α-quartz SiO2 [P3221], C on O's site next to interstitial H, charge 0, spin 1/2, about C1 symmetry, nucleus: O with 2 Si at 1.61 to 1.62 Å, 2.85 Å from the atom with the most spin by PBEsol on HSE06 geometries → ¹⁷O Fermi contact term -1.65 MHz, A_dip(¹⁷O) (A∥ = A_iso + 2A_dip) -4.24 MHz, ¹⁷O nuclear quadrupole coupling e²Qq/h -4.89 MHz, Voronoi atomic spin population ρ 0.025 electrons
polar orthorhombic HfO2 [Pca21], substitutional silicon impurity at the hafnium site, charge -1, spin 1/2, about C1 symmetry, nucleus: O with 3 Hf at 2.08 to 2.14 Å, 2.6 Å from the atom with the most spin by HSE06 (remark: the electron may be partly the host's own) → ¹⁷O Fermi contact term -49.4 MHz, A_dip(¹⁷O) (A∥ = A_iso + 2A_dip) -5.08 MHz, ¹⁷O nuclear quadrupole coupling e²Qq/h -1.25 MHz, η 0.54, Voronoi atomic spin population ρ 0.051 electrons, spin-up minus spin-down s occupation in the atom's PAW sphere 0.005 electrons